Q: What does r²SCAN give for a vacancy of Si next to interstitial H in β-Si3N4 (P63/m) (net spin 1 μB at charge 0 and 0 μB at charge -1)?
A: The mass-weighted lattice relaxation ΔQ between the 0 and -1 charge states is 0.92 amu^½ Å and the largest atom displacement on changing charge state, 0/-1 is 0.09 Å.

Q: What does harmonic transition-state theory on rev-vdW-DF2 give for the decomposition of surface-bound MoCl₅ to surface-bound MoCl₄ and Cl on Mo(321) with 5.4 coadsorbed Al atoms per nm² (1.11 nm² cell) (remark: this method missed its lab check on clean surfaces' barriers; may be too fast, as any rise to the separated fragments isn't counted)?
A: The log10 of the reactive sticking probability at 300 °C is 0.0.

Q: What does r²SCAN+rVV10 give for SF6 adsorbed on bare Al(111) (coverage 0.91 per nm², intact) (remark: at best metastable, as a reacted form is lower in r2SCAN+rVV10)?
A: The smallest interatomic distance between non-bonded adsorbate F and surface Al atoms is 3.53 Å and the largest change in S-F bond length on adsorption is 0.004 Å.

Q: What does r²SCAN give for an O atom (of a hydroxyl; neighbours Zn at 2.07 Å (which has 4 O), In at 2.18 Å (6 O), In at 2.38 Å (5 O); H at 0.972 Å; 0.97 Å from the defect) at interstitial H (charge -1; as a hydroxyl; nearest metals Zn at 2.5 Å, In at 2.5 Å, Zn at 2.5 Å, Zn at 2.6 Å and In at 2.7 Å) in amorphous oxide with a metal composition of In:Ga:Zn = 2:1:3 (remark: not checked against measurements; a learned potential made the glass; it may ionize in a larger cell; metals trap two of the electrons, and in HSE06 such forms are almost never as stable as charge +1; without the cell's charged background, about 0.2 eV higher per unit of positive charge; with the core hole its sign may differ)?
A: The initial-state O 1s core-level shift (CLS) from the mean O binding energy in the defect-free film is 0.97 eV and the initial-state O 1s core-level shift (CLS) from the same atom's binding energy in the pristine structure is 1.49 eV.

Q: What does CCSD(T) with measured sublimation enthalpies and rev-vdW-DF2's formation energy of the solid give for the reaction TiI4(g) + 5 SiH4(g) → TiSi2(s) + 3 SiH3I(g) + 11/2 H2(g) + 1/2 I2(g)?
A: The ΔrH(298 K) is -0.06 eV.

Task: estimate the r²SCAN+rVV10 result for S-adsorbed W(110) (θ = 7.1 S/nm², initially adsorbate-free surface) (0.85 nm² cell) (remark: this method missed its lab check on level shifts).
Answer: WF 4.95 eV and work function change relative to the unmodified surface 0.01 eV

Q: What does HSE06 at r²SCAN's lattice give for Si_La-Al_La in A-La₂O₃ (charge -1, C1 symmetry, local vibrational mode: the 2nd highest of 7, mainly a stretch of O-Si) (remark: its lab check passed, but had no case like this; the structure may be metastable in r2SCAN)?
A: The harmonic vibrational frequency is 706 cm-1.

Q: What does r²SCAN ΔSCF on r²SCAN+rVV10 geometries give for a surface Ga atom (bonded to 3 O, and to N of the adsorbate; 1.0 Å below the adsorbate-free surface's top heavy atom) beside reacted Zr(NEtMe)4 (turned into C12H33N4Zr (with H from the slab, on Ga and O)) on OH-terminated amorphous InGaZnO₄ (6.9 OH nm⁻²) (coverage 0.43 per nm²) (remark: its lab check passed, but had no case like this; one small patch, and a learned potential made the glass; the surface is metastable, as it has a lower form; other products may be lower)?
A: The ΔBE(Ga 2p3/2) vs. the substrate peak is 0.11 eV, the Ga 2p3/2 core-level shift excluding final-state screening, relative to the same line of the substrate is -0.05 eV and the final-state (screening) contribution to the Ga 2p3/2 binding energy shift from the substrate line is 0.16 eV.

Task: estimate the transition-state theory on PBEsol with r²SCAN+rVV10's prefactor result for Cr adatom at a close-packed Ag(100) step (remark: the same calculation in r2SCAN+rVV10 missed its lab check on barriers; the prefactor is assumed, and may be tenfold off).
Answer: frequency per pathway of exchange descent at the step edge at 25 °C 83000 s⁻¹, frequency per pathway of exchange descent at the step edge at 100 °C 2.8e+06 s⁻¹, frequency per pathway of exchange descent at the step edge at 250 °C 1.5e+08 s⁻¹ and frequency per pathway of exchange descent at the step edge at 400 °C 1.4e+09 s⁻¹

Q: What does ωB97M-V/C-PCM//B3LYP-D4 give for the F⁻/NH₄⁺-driven aqueous cleavage of the Si-O bond in the SiO_xN_y model cluster Si(NH₂)(OH)₂-OSiH₃ (3 further explicit waters, etchant at 1 mol/L, its parts already together, associative path) (remark: this method missed its lab check; the change with temperature is unreliable)?
A: The log10 of the Eyring rate constant per bond (s⁻¹) at 80 °C and 1 M preassociated etchant is 2.8.

Task: estimate the r²SCAN on r²SCAN+rVV10 geometries result for the reaction Si-O + H2 → Si-H + H-O of one molecule with one Si-O bond in low-density amorphous SiO₂ (at one 1.61 Å bond picked as typical, with the attacked Si bonded to 4 O, and the leaving O to 2 Si at an angle of 146° to the bond) (remark: the same calculation in r2SCAN+rVV10 missed its lab check on reaction energies; the glass is a bond-switching model; the attacked bond doesn't fully break).
Answer: product-state energy with the free molecule plus empty glass as the zero of energy (negative = more stable) 1.80 eV

Q: What does r²SCAN on HSE06 geometries give for N_O-La_Zr in baddeleyite (ZrO₂) (charge +3, spin 1/2, on the O site with 3 Zr at a mean 2.09 Å, about C1 symmetry, nucleus: Zr with 7 O at 2.04 to 2.31 Å, 3.08 Å from the atom with the most spin)?
A: The ⁹¹Zr quadrupole coupling constant CQ is -35.0 MHz and the atomic spin population (Voronoi partitioning) is 0.011 electrons.

Q: What does PBE0-D3(BJ)/SMD//B3LYP-D4 give for the aqueous cleavage of the Zn-O bond of Zn(OH)(H2O)2-OSn(OH)3 (a cluster model of an oxide of In, Ga, Zn or Sn, such as IGZO or ITO) by HF with H3O⁺ (3 further explicit waters, etchant at 1 mol/L, its parts already together, a path on which the metal first binds the new group) (remark: this method missed its lab check; the metal has fewer neighbors than in many solids, so may react far more easily than its film; the metal may hold too few waters; ωB97M-V's barriers on metals are below measured ones; forms with a further bridge, which can be much lower, were left out)?
A: The maximum Gibbs energy rise from the reactants or any minimum to a later transition state at 25 °C is 30.0 kJ/mol and the log10 of the Eyring rate constant per bond (s⁻¹) at 25 °C and 1 M preassociated etchant is 7.5.

Q: What does rev-vdW-DF2//r²SCAN+rVV10 give for the ligand transfer F* + SnCl4 → Cl* + SnFCl3, which hands Cl to a top Sc atom (originally bonded to 5 F) on ScF₃(100), fivefold site (1.62 nm² cell) (remark: r2SCAN+rVV10 missed its lab check on barriers; no saddle was found)?
A: The activation barrier relative to the adsorbed state is 1.63 eV and the effective barrier including desorption, defined as the largest rise from any state to a later state is 1.63 eV.

Q: What does a mean-field microkinetic model on rev-vdW-DF2 (worse than guessing on published processes) give for thermal atomic layer deposition of RhAl from Rh(CH₂CHCH₂)₃, followed by AlI₃ and then H₂, on the mixed Al/Rh-terminated RhAl(110) surface (doses: 10 Pa for 2 s then 100 Pa for 10 s then 100 Pa for 10 s, with 5 s purges) (remark: this model missed its lab check; the window may not be saturated; the model has no sink for the precursor's carbon, so any that stays limits growth; rests on which adsorbates are assumed to crowd each other; the precursor may go on decomposing, so the real window may end far lower; the film may be impure; by-products leave only because the model's crowding weakens their binding)?
A: The lowest deposition temperature within the ALD window, scanned from 50 to 400 °C is 125 °C.

Task: estimate the PBE0-D3(BJ) on r²SCAN+rVV10 geometries result for the reaction La-O + HBr → La-Br + H-O of one molecule with one La-O bond in La₂Si₂O₇ in the amorphous state (at one 2.46 Å bond picked as typical, with the attacked La bonded to 6 O, and the leaving O to 1 Si and 2 La at angles of 120° and 132° to the bond) (remark: a learned potential made the glass; the molecule falls apart with no barrier).
Answer: computed band gap Eg of the simulation cell (Γ point, product) 6.04 eV